- Zn3BeS4 in I-42m, (001) surface, ending in half a plane of Zn over 2 S: r2SCAN out-of-plane displacement of outer zinc atoms (positive away from the slab centre) -1.03 Å
- Ga2AgAsSe2 in I-4m2, Se-site vacancy (VSe): DD-RSH-CAM transition level ε(0/2+) measured from the VBM 0.19 eV, transition level ε(0/2+) measured down from the CBM 1.00 eV, transition level ε(-/0) measured from the VBM 0.96 eV, transition level ε(-/0) measured down from the CBM 0.22 eV